Simulation summary

A sheet of ScCl3 (R-3) (3 layers) was studied in vdW-DF-C09, where its CBM depth below vacuum equals 4.2 eV.